Crystal & Case & Method & Remark & Electric quadrupole interaction constant C_Q(⁶⁷Zn) [MHz] & η (EFG) \\
\hline
amorphous InGaZnO4 cooled from the melt at 270 K/ps & Zn atom (bonded to 5 O at 1.92 to 2.13 Å), non-defective cell, melt-quench realization 3 & DFT (r2SCAN) & such values missed their lab check; a learned potential made the glass & -24.2 & 0.36 \\